Sr-doped polar orthorhombic Hf₀.₂₅Zr₀.₇₅O₂ (Pca2₁) with Sr on 3.12% of cation sites and charge-compensating vacancies on 1.56% of O sites, zero stress, single Zr₂₄Hf₇SrO₆₃ SQS, homogeneous polarization switching via the tetragonal phase / r2SCAN (remark: not checked against measurements) / energy barrier to polarisation reversal, ΔEb 44.0 meV per formula unit / energy difference between the reversed and initial states at fixed dopant positions 26.4 meV per formula unit / switched charge density along c divided by two (Ps) 46.5 μC cm⁻²
trisilylamine adsorbed on fluorinated rutile SnO2(110), with 4.7 terminal F and 4.7 bridging F per nm², coverage 0.78 per nm², intact / rev-vdW-DF2//r2SCAN+rVV10 (remark: not checked against measurements; the gap nearly closes, so it's sensitive to the cell and method; depends on the slab's thickness; at best metastable, as a reacted form is lower in r2SCAN+rVV10) / E_slab+ads − E_slab − E_ads,free -0.68 eV
F penetration into W(110), 1.8 F atoms/nm², from the lowest-energy site within 2.15 Å below the surface to the lowest-energy site at a depth of 2.15–4.3 Å / r2SCAN+rVV10 on rescaled rev-vdW-DF2 geometries (remark: not checked against measurements; not the effective barrier, as the route passes a lower minimum that would trap the atom) / saddle-point energy relative to the initial site, ZPE not included 1.54 eV
InGaZnO₄ in the amorphous state, O atom (bonded to 3 In and 1 Ga; 3.38 Å from the defect) at an O vacancy with one H 4.1 Å away (charge -1; as H on metal; the missing O was bonded to 2 Ga and 1 Zn; the metals nearest to the vacant site are In at 2.0 Å, In at 2.1 Å, In at 2.4 Å, Ga at 2.8 Å and Ga at 3.5 Å) / LAK on r2SCAN geometries (remark: such values missed their lab check; a learned potential made the glass; it may ionize in a larger cell; metals trap two of the electrons, and in HSE06 such forms are almost never as stable as charge +1) / electric quadrupole coupling constant C_Q of the O-17 nucleus -2.31 MHz